## orthorhombic Ta$_{9}$W (Cmme)
r²SCAN results
ΔH$_{f}$: -0.01 eV atom⁻¹

## hexagonal SrAgAs (P6$_{3}$/mmc)
r2SCAN+rVV10 results
ΔH$_{f}$: -0.92 eV atom⁻¹

## hexagonal Ca$_{4}$Ta$_{3}$NbN$_{8}$ (P6$_{3}$/mmc)
r²SCAN results
ΔH$_{f}$: -1.37 eV atom⁻¹

## cubic Sr$_{2}$MgSbO$_{6}$ (Fm-3m)
r²SCAN results
ΔH$_{f}$: -2.48 eV atom⁻¹